formula & symmetry & case & method & remark & work function Φ [eV] \\
\hline
intermetallic Fe₄Pt₂Pd₃ (001) surface & #12 & 15.3-Å-thick slab & LDA & - & 4.56 \\
barium calcium ruthenium oxide (Ba₂CaRuO₆) & #225 & (110)-oriented surface, 11.7-Å-thick slab & vdW-DF2 & not the ground state & 4.13 \\
lanthanum ruthenium palladium silicide (LaRuPdSi₂) & #119 & (100)-oriented surface, 6.2-Å-thick slab & r2SCAN+SOC & - & 3.82 \\
tantalum vanadium silicide (Ta₂VSi₂) & #127 & (100)-oriented surface, 6.4-Å-thick slab & PBEsol & - & 4.50 \\
Au6Ag5Sn & - & (010) film, about 9 Å thick ({11-20} on the underlying hexagonal axes), with Cu for the outermost Ag & LDA & - & 4.76 \\
Zr3GeO & Cmcm & (110) surface, 13.4 Å film & PBEsol & - & 3.64 \\
uranium rhodium carbide (U₂RhC₂) & #139 & (001)-oriented surface, 12.3-Å-thick slab & r²SCAN & doubtful & 3.34 \\
Pd7Cu4Ga & P-3m1 & (10-10) surface, 3.7 Å film & r²SCAN & - & 4.70 \\
intermetallic WMoIrAg & - & thin (001)-oriented layer, ca. 10 Å thick, in the ordered crystal's own setting, outermost Mo sites occupied by Ru & LDA & - & 5.18 \\
NbW3Mo6 & P21/m & (100) surface, 14.9 Å film & rev-vdW-DF2 & - & 3.83 \\
intermetallic Nb₈Ru & - & thin (101)-oriented layer, film thickness ~9 Å, {310}-oriented with respect to the parent cubic axes, Zr in place of the outermost Nb & HSE06 & - & 3.17 \\
lanthanum ruthenium boride (LaRu₂B₂) & - & thin (010)-oriented layer, ~9 Å thick, outermost La replaced by Nd & PBEsol & - & 4.15 \\